Simulation summary

We ran r²SCAN on the tantalum chromium silicide TaCrSi (P$\bar{6}$2m) and found that its quadrupole coupling size (Cr) is 11.3 MHz and its highest NQR line (Cr) is 5.91 MHz.